Computed values

Task: estimate the r²SCAN+rVV10 result for Y substituting for Hf paired with an O vacancy at the 180° domain wall on (100) in polar orthorhombic (Pca2₁) HfO2 (with the tetragonal pattern reversed and the polar layers in register, charge +1, defect at (0, 0, 0) and (0.25, -0.25, 0.25) of the non-polar parent's cell, 3-fold O site, one defect per 51 Å² of wall) (remark: the defect changes its form as the wall passes).
Answer: shortest bond length of Y at its most favorable position at the domain wall 2.14 Å, net atomic charge of Y from Bader analysis, most stable site at the DW 2.23 e, shortest yttrium bond in the energetically preferred domain 2.10 Å and QTAIM (Bader) net charge of Y in its favored domain 2.22 e